DFT results

With DFT-PBEsol, we obtain for Ge diffusion in Cu (bulk) (remark: the same calculation in r2SCAN missed its lab check) a Ge_Cu–V_Cu pair migration barrier of 0.82 eV.